Simulation summary

OH-terminated amorphous HfO2 (6.7 OH nm⁻²), reaction Hf(NMe2)4 → HfC8H24N4(H)* (in which the surface's O-H bond parts, with what it took from the surface in brackets; Hf(NMe2)4 = tetrakis(dimethylamido)hafnium) at a full inhibitor layer of 1,2-ethanedithiol (bound by ethanedithiol + OH* → C2H5S2* + H2O; 3.3 per nm²), 1.19 nm² periodic slab model
functional: HSE06-D3(BJ)//r2SCAN+rVV10
remark: not checked against measurements; one patch of a glass that a learned potential made; other bonds change too
ΔEr for forming the adsorbed products from the non-interacting reactants: -1.36 eV